Calculated properties

crystal & symmetry & system & theory & remark & result \\
\hline
HfO2 & Pca21 & Co migration by the interstitial mechanism, path: the lowest for long-range travel along one line, charge +3 & hybrid DFT (HSE06) & a change of spin could lower the barrier; the supercell may bias an open shell's anisotropy; not checked against measurements & lowest principal value of the saddle's elastic dipole less the ground state's orientation average (positive if it expands the crystal) -11.5 eV; middle principal value of the saddle's elastic dipole less the ground state's orientation average (positive if it expands the crystal) -3.4 eV; highest principal value of the saddle's elastic dipole less the ground state's orientation average (positive if it expands the crystal) 13.2 eV \\
uncovered (110) face of molybdenum & - & C atom (bonded to H, 2 C and Ru; one of 4 alike) of intact adsorbed tricarbonyl(1,3-cyclohexadiene)ruthenium, coverage 0.89 per nm² & PBEsol ΔSCF on r2SCAN+rVV10 geometries & not checked against measurements; a charge-transfer final state, so the main line may lie higher & core-level C 1s binding-energy shift (relative to C bonded to H, 2 C and Ru in gaseous Ru(chd)(CO)3, 1.43, 1.51 and 2.22 Å from its heavy neighbours, after adding the adsorbate-free surface's work function) -1.38 eV \\
uncovered (111) face of copper & - & surface Cu atom (bonded to 9 Cu, and to F of the adsorbate; 0.1 Å above the adsorbate-free surface's top heavy atom; one of 3 alike) beside intact adsorbed GeF4, coverage 1.14 per nm² & PBEsol ΔSCF on r2SCAN+rVV10 geometries & its lab check passed, but had no case like this; at best metastable, as a reacted form is lower & core-level Cu 2p3/2 binding energy (from the Fermi level, calibrated to one measured line) 932.33 eV; core-level Cu 2p3/2 binding-energy shift (relative to the substrate's own line) -0.48 eV \\
a-Ga$_2$O$_3$ & - & Ga atom (with a share of the trapped electrons; neighbours O at 1.87, 1.96 and 2.02 Å; nearest metal Ga at 2.63 Å; 1.26 Å from the defect) at an O vacancy (charge 0; the missing O was bonded to 2 Ga; nearest metals Ga at 1.3 Å, Ga at 1.6 Å, Ga at 3.0 Å, Ga at 3.5 Å and Ga at 3.7 Å) & r2SCAN ΔSCF & not checked against measurements; a learned potential made the glass; includes a lasting rearrangement of the glass & core-level Ga 2p binding-energy shift (relative to its element's mean in the defect-free film) 0.07 eV \\
amorphous In-Ga-Zn oxide (In:Ga:Zn = 2:1:2) & - & mean spectrum of 8 random O atoms, defect-free, quenched sample 4, 1 eV broadening, energy scale calibrated to ZnO's measured peak & r2SCAN with a full core hole & not checked against measurements; a learned potential made the glass & peak cross-section of the O K-edge absorption (1st of 2 peaks) 0.99 Mb; peak cross-section of the O K-edge absorption (2nd of 2 peaks) 0.77 Mb \\
a-SiO$_2$ surface terminated by 4.1 Si-CH$_3$ nm⁻² & - & (cyclopentadienyl)tris(dimethylamido)hafnium adsorbed, 1.45 nm² cell & r2SCAN+rVV10 & one patch of a glass that a learned potential made; the slab may have a lower form & change in the cell's dipole moment on adsorption (positive if its positive end points outward) -0.08 e Å; zero-point correction to the adsorption energy 0.03 eV; harmonic entropy of adsorption (250 °C, 1 bar) -207 J/(mol K) \\
Mg,O-codoped wurtzite Al$_{0.75}$Sc$_{0.25}$N with 2.08% of the cation sites occupied by Mg and 2.08% of the anion sites by O & - & stress-free, one quasi-random Al35Sc12MgN47O cell, lowest unconstrained path found for polarization reversal in 48 formula units & DFT (r2SCAN) & not checked against measurements & switching barrier 73.9 meV per formula unit \\
low-density amorphous structure of InGaZnO$_4$ at 5.53 grams per cubic centimetre & - & H atom (neighbours In at 1.84 Å (which has 5 O), In at 2.30 Å (5 O); nearest O at 2.63 and 2.67 Å) at interstitial H (charge -1; as H on metal; nearest metals In at 1.8 Å, In at 2.3 Å, Ga at 3.2 Å, Zn at 3.5 Å and Ga at 3.5 Å) & LAK on r2SCAN geometries & such values missed their lab check, which had only other elements; a learned potential made the glass; usually not the lowest form at this charge & quadrupole coupling C_Q of ²H 0.041 MHz; field-gradient asymmetry η 0.38 \\
HfCuGe$_2$ & P4/nmm & r2SCAN structure & r2SCAN with spin–orbit coupling + Boltzmann transport with a constant relaxation time & the same calculation in r2SCAN missed its lab check on Hall coefficients for a constant mean free path & ordinary weak-field Hall coefficient at 295 K (negative if electron-like) (field along a) 3.90 ×10⁻¹⁰ m³/C; ordinary weak-field Hall coefficient at 295 K (negative if electron-like) (field along c) -0.089 ×10⁻¹⁰ m³/C; ordinary weak-field Hall coefficient at 295 K (negative if electron-like) (averaged over directions) 2.57 ×10⁻¹⁰ m³/C \\
sinoite (Si$_2$ON$_2$) & - & substitutional fluorine impurity at the oxygen site ($\mathrm{F_{O}}$), with the pure elements as reservoirs & rev-vdW-DF2 with HSE06 band edges & not checked against measurements & formation energy with Fermi level in mid gap 1.92 eV; most stable charge with Fermi level in mid gap 1 e \\
gaseous Zr(SMe)3 & - & name: tris(methanethiolato)zirconium & ωB97M-V//ωB97X-D3(BJ) & not checked against measurements & adiabatic ionization energy (the cation is rearranged) 6.30 eV \\
splitting of chemisorbed CH$_3$CNCH$_3$ into adsorbed CH$_3$CNCH$_2$ and a hydrogen adatom on Al-terminated θ-CuAl$_2$(001) & - & - & optB88-vdW//rev-vdW-DF2 & the same calculation in rev-vdW-DF2 missed its lab check & activation barrier from the adsorbed reactant 0.82 eV \\
aqueous conversion of [Ge(H2SiO4)(OH)4]²⁻ (trigonal bipyramidal, singlet, ligand bound by 1 O, protonated at O ×2) to [Ge(H3SiO4)(OH)5]²⁻ (octahedral, singlet, ligand bound by 1 O, protonated at O ×3) & - & balanced by liquid water; ligand, in any protonation state: silicate & ωB97M-V/SMD//B3LYP-D4 with 12 explicit outer waters and a learned potential's vibrations & not checked against measurements; unsure by about 10 kJ/mol & standard Gibbs energy change at 25 °C 0.0 kJ/mol \\
fragmentation of gaseous MnO(OH)⁺ to Mn(OH)⁺ and a neutral O atom & - & - & ωB97M-V//ωB97X-D3(BJ) & not checked against measurements; spin-contaminated & dissociation energy at 0 K 2.03 eV \\
the reaction NbCp(CO)4* → NbCp(CO)3* + CO* on Si-terminated NbSi2(10-12) & - & - & harmonic transition-state theory on rev-vdW-DF2 & this method missed its lab check on barriers & log10 of the forward rate constant in s⁻¹ (200 °C) 9.6; log10 of the forward rate constant in s⁻¹ (300 °C) 10.2; log10 of the forward rate constant in s⁻¹ (400 °C) 10.7; log10 of the reaction probability per collision from the gas (300 °C) 0.0 \\
gaseous FCO & - & name: fluoroformyl radical & binary-encounter-Bethe (BEB) theory on Hartree-Fock orbitals with an ωB97M-V threshold & not checked against measurements & electron energy at the peak of the ionization cross section 111 eV \\
gaseous acetonitrile (MeCN) & - & N atom (bonded to C), isolated molecule & PBEsol ΔSCF on r2SCAN+rVV10 geometries & - & core-level N 1s binding energy (from the vacuum level, calibrated to one measured line) 405.38 eV; core-level N 1s binding-energy shift (relative to N bonded to 3 H in gaseous NH3) -0.14 eV \\
clean (0001) facet of Ru & - & tricarbonyl(2,3-dimethylbutadiene)ruthenium adsorbed on a full inhibitor layer of acetic acid (bound by AcOH → C2H3O2* + ½ H2; 7.6 per nm²), 1.57 nm² cell & r2SCAN+rVV10 & not checked against measurements & molecular adsorption energy (negative if bound) -0.45 eV \\
germanium-substituted ZrO$_2$ in the antipolar Pbca structure with a dopant cation fraction of 12.5% and plane-by-plane filling of contiguous cation planes normal to the polar cell's b axis & - & stress-free, Zr28Ge4O64 cell & DFT (PBEsol) & not checked against measurements; the monoclinic phase is strongly distorted & energy relative to the monoclinic phase 86.0 meV per formula unit \\
gas-phase reaction Al(CH3O)Cl2 → AlHCl2 + HCHO & - & - & r2SCAN+rVV10//PBE0-D3(BJ) & the same calculation in ωB97M-V missed its lab check on main-group barriers; the saddle lies below the separated products & activation enthalpy at 298 K (one step) 173.1 kJ/mol \\
one strontium atom on an unsupported 1T-SnS$_2$ monolayer with two sulfur vacancies, one on each side, at the closest possible distance & - & at the transition state for passing through & r2SCAN+rVV10 & - & distance from the sheet's mid-plane 2.79 Å; Bader charge of Sr 1.56 e; Hirshfeld moment of Sr 0.00 μB; net spin moment 0 μB; shortest Sr-S distance 2.74 Å; shortest Sr-Sn distance 3.27 Å \\
monoclinic ZrO$_2$ & - & titanium interstitial migration, path: the lowest for long-range travel along one line, charge +2 & hybrid DFT (HSE06) & a change of spin could lower the barrier; not checked against measurements & migration barrier 2.62 eV; migration volume (positive if pressure raises the barrier) 10.7 Å³; slope of the migration barrier with tensile biaxial strain in the (001) plane -12 meV/%; slope of the migration barrier with tensile strain under uniaxial stress along [100] -99 meV/% \\
Si & - & interstitial silicon ($\mathrm{Si_{i}}$), charge +2, atom: Si with 10 Si at 2.46 to 2.78 Å, part of the defect & r2SCAN ΔSCF & such values missed their lab check; one k-point can split like atoms by about 0.3 eV; the frozen core may make Si's shifts 10 to 20% too large & core-level Si 2p binding-energy shift (relative to the perfect crystal) 1.95 eV; initial-state part of the Si 2p shift (relative to the perfect crystal) 2.02 eV; final-state (screening) part of the Si 2p shift (relative to the perfect crystal) -0.07 eV \\
HfO$_2$:(Al,Nb) in the polar Pca2₁ phase, on 12.5% and 12.5% of cation sites respectively & - & stress-free, one quasi-random Hf24Al4Nb4O64 cell, uniform polarization reversal through the tetragonal structure & r2SCAN+rVV10 & the tetragonal structure is distorted & mean travel of the anions relative to the cations 0.373 Å; effective charge of an anion over its travel -1.94 e \\